{"formula": "WMoTe2Se2", "sg": "P-6m2", "case": "carriers: holes", "xc": "full matrix elements in PBEsol, on HSE06's bands", "hole mobility from full matrix elements [cm²/(V s)]": 31}
{"formula": "Rh3AlBi2", "sg": "P-62m, No. 189", "case": "spin-orbit: if heavy", "xc": "the Boltzmann equation for a metal (r²SCAN, scaled by Ziman's formula, with PBEsol's spin-orbit correction)", "phonon-limited resistivity at 77 K by Ziman's formula in r2SCAN, with any correction for spin-orbit coupling [μΩ cm]": 5.43}
{"formula": "LiSi2As3", "sg": "Cmc21, No. 36", "xc": "r²SCANh", "volume [Å³ per atom]": 21.5}
{"formula": "ZnSc26N27", "sg": "Fm-3m, No. 225", "xc": "r²SCAN", "net magnetic moment [μB per atom]": 0.00}
{"formula": "Li2Ag4Te3", "sg": "P-3m1, No. 164", "xc": "r²SCAN+rVV10", "volume [Å³ per atom]": 23.9}
{"formula": "CaSc2Hf3Co4Bi4Te2", "sg": "P3m1, No. 156", "xc": "r²SCAN", "net magnetic moment [μB per atom]": 0.00}
{"formula": "Li3SnGe2(151)", "sg": "Cmmm, No. 65", "xc": "r²SCAN+rVV10", "surface energy [J/m²]": 0.66}
{"formula": "Lu4GeMo3O14", "sg": "R3, No. 146", "xc": "r²SCAN+U", "volume [Å³ per atom]": 11.8}